1. bixbyite In2O3 (Ia-3), N on O's site next to interstitial H, charge +1, spin 1/2, about C1 symmetry, nucleus: In with 5 O at 2.15 to 2.23 Å and 1 N at 2.19 Å, 2.19 Å from the atom with the most spin: HSE06 (remark: this charge is never the stable one; the isotropic part lacks core polarization) ¹¹⁵In hyperfine A-tensor eigenvalue with the smallest absolute value -162 MHz, intermediate-magnitude principal value of the ¹¹⁵In hyperfine tensor -163 MHz, largest-magnitude principal value of the ¹¹⁵In hyperfine tensor -165 MHz